Task: estimate the PBE result for hexagonal close-packed Re.
Answer: lowest ω_opt(Γ) (< 0 if imaginary) 69.39 cm^-1

Task: estimate the PBEsol result for ordered Si₀.₅Ge₀.₅ in Fmmm.
Answer: lowest ω_opt(Γ) (< 0 if imaginary) 100.2 cm^-1

Task: estimate the PBEsol result for CuPt-ordered Ga₀.₅Al₀.₅As (uniaxial strain ε = +1.5% along [0001]).
Answer: lowest ω_opt(Γ) (< 0 if imaginary) 64.62 cm^-1

As measured, O3PbZr (Pbam) has an electronic permittivity of 4.8 and a refractive index of 2.16 (at 589 nm, least principal value).
Task: estimate the PBE result for cubic perovskite O₃PbZr.
Answer: lowest ω_opt(Γ) (< 0 if imaginary) -123.8 cm^-1, mean electronic dielectric constant ε_∞ 6.829, static refractive index n(0) averaged over directions 2.613 and birefringence (n_e − n_o) 0.000

Task: estimate the SevenNet-l3i5 (machine-learned potential) result for KO₆ScTi₂ in Pmm2.
Answer: lowest ω_opt(Γ) (< 0 if imaginary) -59.04 cm^-1

Q: What does LDA give for O₂PbSn in P4mm?
A: The lowest ω_opt(Γ) (< 0 if imaginary) is 101.5 cm^-1.

Q: What does PET-OMat-S (machine-learned potential) give for BrLi₄N in P4̄3m?
A: The lowest ω_opt(Γ) (< 0 if imaginary) is 117.3 cm^-1.

Task: estimate the MACE-MPA-0 (machine-learned potential) result for BaCaO₄Ru in I4mm.
Answer: lowest ω_opt(Γ) (< 0 if imaginary) -74.39 cm^-1

Task: estimate the rev-vdW-DF2 result for graphite (C) in P63/mmc (-2.4% biaxial strain in the (0001) plane, other dimensions held).
Answer: lowest ω_opt(Γ) (< 0 if imaginary) 46.29 cm^-1

Q: What does SevenNet-0 (machine-learned potential) give for Hf3NbO8 in Pmm2?
A: The lowest ω_opt(Γ) (< 0 if imaginary) is 66.43 cm^-1.

Task: estimate the r²SCAN+rVV10 result for CuGaS₂ in P4/mmm.
Answer: lowest ω_opt(Γ) (< 0 if imaginary) 47.35 cm^-1

Task: estimate the MACE-MPA-0 (machine-learned potential) result for Ag₂NbO₆Ta in R3.
Answer: lowest ω_opt(Γ) (< 0 if imaginary) 60.55 cm^-1

Task: estimate the PBEsol result for ordered HgS₀.₅Se₀.₅ in P4̄m2 (uniaxial strain ε = +1% along [001]).
Answer: lowest ω_opt(Γ) (< 0 if imaginary) 18.63 cm^-1

Q: What does PET-OMat-S (machine-learned potential) give for LaB6 in Pm-3m (+3% shear strain between [110] and [001])?
A: The lowest ω_opt(Γ) (< 0 if imaginary) is 162.3 cm^-1.

Q: What does PET-OMat-S (machine-learned potential) give for CoNbNiSi₂ in I4̄m2?
A: The lowest ω_opt(Γ) (< 0 if imaginary) is 155.7 cm^-1.

Q: What does SevenNet-0 (machine-learned potential) give for C₃Cr₂Nb in P3̄m1?
A: The lowest ω_opt(Γ) (< 0 if imaginary) is 70.41 cm^-1.